Crystal  Symmetry  Case  Functional  Calculated maximum gap around the Fermi energy [eV]  Calculated occupied-unoccupied gap [eV]
YSc4In3N8  C2/m  P substituting for N (next to 2 In, 2 Sc and 2 Y), 1 in 16  HISS  1.737  1.737